Calculated properties

Calculations on substitutional F at the Se site in a freestanding 2H-WSe2 monolayer under a compressive biaxial strain of 2% with r2SCAN+rVV10 (remark: a lower bound, as the guest's own compounds aren't counted; not checked against measurements) yield a formation energy when neutral (W-rich, with F from F2 gas) of -1.52 eV and a formation energy when neutral (Se-rich, with F from F2 gas) of -0.73 eV.